Computed values

crystal	symmetry	theory	remark	heat of formation [eV/atom]
WCu3	Pmm2	MACE-MPA-0 (machine-learned potential)	-	0.33
InNaRb$_2$I$_3$Cl	Pm	r2SCAN	-	-1.53
ordered Sn$_{0.3}$Ge$_{0.1}$Si$_{0.6}$	R3m	r2SCAN+D3(BJ)-ATM	-	0.15
ordered ZrS$_{0.5}$Se$_{0.5}$Te	P3m1	rVV10	-	-1.17
ordered AlTe$_{0.25}$Se$_{0.75}$At	P1	rVV10	-	-0.67
Au$_4$PdSr	F$\bar{4}$3m	MS0	-	-0.43
YIn$_3$Sb$_2$Se$_6$	Cm	LDA	doubtful: it includes the strain energy of another functional's geometry	-0.55
Ga$_2$Au$_3$PtMg$_4$	C2	r2SCAN	-	-0.54